How well do first-principles methods describe Zn4P6N12S (I-43m)?

Density: expt.: 3.86 g/cm³ (cubic, X-ray density from lattice parameter) | calculated: HSE06 3.93 g/cm³; r²SCAN 3.93 g/cm³
Lattice constant a: expt.: 8.204 Å (cubic); 8.227 Å (cubic) | calculated: HSE06 8.179 Å; r²SCAN 8.168 Å